Relaxed structures from a DFT study of the aqueous cleavage of the Ge-Ge bond of GeH(GeH3)(OH)-GeH3 (a cluster model of germanium) by HF with H3O⁺; 3 further explicit waters, its parts already together

They can include metastable forms and fragments. Learned potentials proposed many of the starting structures.

The reactants' complex (1 F, 3 Ge, 18 H and 5 O atoms, charge +1, singlet), relaxed in B3LYP-D4 in a continuum of water:
27
pbc="F F F"
O 1.102 0.658 -0.863
Ge 1.643 0.202 0.886
Ge 1.706 2.28 2.163
Ge 0.025 -1.506 1.525
F -0.485 -2.665 -2.845
O -1.431 0.964 -1.13
O -2.405 -1.377 -1.438
O 1.523 -1.371 -2.584
O -2.274 1.902 1.128
H 1.574 1.436 -1.203
H 3.057 -0.382 0.669
H 2.508 3.342 1.387
H 0.282 2.812 2.412
H 2.381 2.017 3.522
H 0.488 -2.14 2.85
H -0.045 -2.59 0.435
H -1.368 -0.881 1.72
H 0.383 -2.122 -2.721
H -0.414 0.863 -1.043
H -1.828 0.017 -1.247
H -1.77 1.336 -0.242
H -1.743 -1.904 -1.942
H -2.465 -1.808 -0.571
H 1.378 -0.616 -1.949
H 2.236 -1.905 -2.199
H -2.542 1.147 1.679
H -1.518 2.291 1.601

The products' complex (1 F, 3 Ge, 18 H and 5 O atoms, charge +1, singlet), relaxed in B3LYP-D4 in a continuum of water:
27
pbc="F F F"
O -0.635 1.88 -0.223
Ge -2.067 0.952 -0.833
Ge -3.143 -0.387 0.903
Ge 0.449 -2.51 0.179
F -1.308 -0.211 -2.014
O 1.708 1.648 -1.272
O 2.799 1.025 0.96
O 1.309 -0.368 -2.808
O 0.327 1.084 2.209
H -0.362 1.598 0.689
H -2.791 1.912 -1.786
H -4.144 0.522 1.631
H -3.859 -1.552 0.207
H -2.055 -0.89 1.859
H 0.519 -0.995 0.395
H 1.509 -2.928 -0.857
H -0.948 -2.898 -0.333
H 0.726 -3.235 1.509
H 1.985 0.977 1.517
H 1.646 0.832 -1.892
H 0.752 1.801 -0.94
H 2.224 1.368 -0.426
H 3.178 0.132 0.979
H 0.356 -0.462 -2.597
H 1.722 -1.183 -2.478
H -0.071 0.23 2.448
H 0.176 1.661 2.974

An intermediate (1 F, 3 Ge, 18 H and 5 O atoms, charge +1, singlet), relaxed in B3LYP-D4 in a continuum of water:
27
pbc="F F F"
O 0.942 2.397 1.356
Ge -0.733 1.731 -0.369
Ge -1.818 0.559 1.477
Ge 1.216 0.957 -1.617
F -2.062 1.3 -1.679
O -0.092 -2.463 -1.289
O 2.076 -0.049 1.981
O 0.544 -2.178 1.119
O -2.191 -1.32 -2.03
H 1.625 2.973 0.979
H -0.961 3.253 -0.407
H -3.025 1.399 1.944
H -0.865 0.349 2.665
H -2.332 -0.807 0.986
H 2.155 2.152 -1.872
H 0.76 0.374 -2.97
H 1.989 -0.123 -0.843
H -2.168 -0.333 -1.944
H 0.161 -2.277 -0.285
H 1.412 1.57 1.617
H 0.65 -2.169 -1.847
H 2.951 -0.125 1.566
H 2.243 -0.151 2.932
H 1.067 -1.386 1.399
H -0.241 -2.189 1.69
H -0.959 -1.94 -1.59
H -2.344 -1.502 -2.97

The reactants' complex (1 F, 3 Ge, 18 H and 5 O atoms, charge +1, singlet), relaxed in B3LYP-D4 in a continuum of water:
27
pbc="F F F"
O 1.394 -0.418 -0.136
Ge 0.924 0.705 -1.65
Ge -1.214 1.721 -1.05
Ge 0.953 -0.919 -3.469
F 1.68 3.268 1.447
O -1.128 0.512 3.013
O 1.29 0.896 2.096
O -0.209 -2.473 -0.096
O -2.314 -1.173 1.24
H 0.812 -1.243 -0.069
H 2.127 1.664 -1.598
H -1.448 2.931 -1.972
H -1.187 2.174 0.418
H -2.334 0.688 -1.264
H -0.135 -1.973 -3.196
H 0.647 -0.181 -4.784
H 2.333 -1.596 -3.547
H 1.369 0.063 0.76
H -0.395 -2.709 -1.021
H -1.164 0.084 3.882
H -1.576 -0.118 2.388
H 1.936 0.594 2.755
H 1.522 2.335 1.718
H 0.373 0.745 2.499
H 0.12 -3.287 0.319
H -2.761 -0.635 0.568
H -1.613 -1.655 0.748

The products' complex (1 F, 3 Ge, 18 H and 5 O atoms, charge +1, singlet), relaxed in B3LYP-D4 in a continuum of water:
27
pbc="F F F"
O 0.358 0.116 0.373
Ge 1.321 -0.046 -1.214
Ge 0.74 1.822 -2.678
Ge 1.812 3.158 1.238
F 0.546 -1.542 -1.884
O -2.013 -2.142 -0.968
O -2.141 0.386 0.041
O -1.215 -3.42 1.356
O 0.685 -1.674 2.081
H 2.749 2.299 0.371
H 2.689 -0.536 -0.737
H 0.65 1.24 -4.094
H 1.856 2.863 -2.55
H -0.61 2.35 -2.183
H 0.502 3.414 0.474
H 2.497 4.501 1.55
H 1.509 2.419 2.553
H -1.165 -2.024 -1.441
H -2.618 -2.558 -1.603
H 0.517 -1.353 2.981
H -2.309 -0.519 -0.321
H -2.631 0.431 0.877
H -0.66 0.289 0.274
H -1.587 -3.02 0.534
H -1.963 -3.485 1.969
H -0.032 -2.344 1.889
H 0.51 -0.624 1.114

An intermediate (1 F, 3 Ge, 18 H and 5 O atoms, charge +1, singlet), relaxed in B3LYP-D4 in a continuum of water:
27
pbc="F F F"
O -1.881 0.098 -0.029
Ge -2.23 -1.465 0.924
Ge -1.9 -1.044 3.308
Ge 0.501 1.675 1.283
F -0.83 -2.48 0.34
O 2.25 2.169 -2.009
O 1.529 -1.398 -0.087
O -1.363 -0.174 -2.479
O 1.382 -0.318 -2.324
H -1.111 0.713 0.404
H -3.413 -2.084 0.178
H -2.49 -2.25 4.048
H -0.386 -0.922 3.504
H -2.644 0.256 3.627
H 1.723 0.65 1.487
H 1.368 2.777 0.525
H 0.6 2.316 2.725
H 1.886 -0.768 -3.022
H 1.995 2.424 -1.1
H 3.215 2.266 -2.033
H -0.377 -0.209 -2.533
H 1.6 -0.642 0.557
H 0.653 -1.837 0.085
H -1.693 0.003 -1.058
H -1.63 0.593 -3.011
H 1.49 -0.961 -1.062
H 1.755 0.612 -2.247
